BLYP gives CsCl-type MgRh a density of electronic states g(E) within roughly 0.4 eV on either side of the Fermi level of 0.836 states/eV per atom.

MS2 predicts that TiNbH$_4$ [P4/mmm] has a density of electronic states g(E) within roughly 0.4 eV on either side of the Fermi level of 0.405 states/eV per atom and a formation energy referenced to the Fm-3m phases of TiH$_2$ and NbH$_2$ of 0.724 meV/atom.

DFT-PBE gives face-centered cubic Ru a density of electronic states g(E) within roughly 0.4 eV on either side of the Fermi level of 1.125 states/eV per atom.

WC gives fcc Rh a density of electronic states g(E) within roughly 0.4 eV on either side of the Fermi level of 1.347 states/eV per atom.